Computed values

Calculations on Zn-site Cd at an a+c mixed threading dislocation (TMD) in ZnO (space group P6_3mc) (1/3⟨11-23⟩ dislocation on (1-100), line parallel to [0001], energetically preferred core among those found, defect–defect distance along the line 10.4 Å) with r2SCAN meta-GGA yield a nearest-neighbour distance of Cd in the bulk, charge state 0 of 2.16 Å, a q_Löwdin(Cd), bulk, defect charge 0 of 1.44 e and a bulk defect relaxation volume (q = 0) of 7.5 Å3.